Calculated properties

elementary step RuH2(PF3)2* → RuH2(PF3)* + PF3* on RuAl(110) with mixed Al/Ru termination / rev-vdW-DF2 / r(Ru···F) of the scissile bond in the transition structure: 2.99 Å / transition-state imaginary-mode wavenumber with immobile slab atoms, sign dropped: 13 cm^-1 / q_ads(TS), net Bader charge: -0.82 e / ZPE correction to the forward barrier: -0.02 eV